{"formula": "Pca2_1 Hf0.5Zr0.5O2 (001) slab in vacuum (6 cation layers)", "case": "polar axis c, Hf and Zr in alternate planes, at -3% biaxial strain, bare, faces named by its polarization as cut", "xc": "r²SCAN+rVV10", "remark": "not checked against measurements", "parent-crystal energy at the film's strain, referenced to the bulk monoclinic P21/c phase at zero strain [meV per cation]": 136.7}
{"formula": "vacuum-separated HfO2 (001) slab containing 6 cation planes and constructed from the tetragonal structure (space group P42/nmc)", "case": "Miller indices referred to a 3.6 × 3.6 × 5.2 Å cell, under +3% biaxial strain, clean surfaces, symmetry-constrained", "xc": "PBEsol on r²SCAN+rVV10 geometries", "remark": "not checked against measurements", "parent-crystal energy at the film's strain, referenced to the bulk monoclinic P21/c phase at zero strain [meV per cation]": 240.7}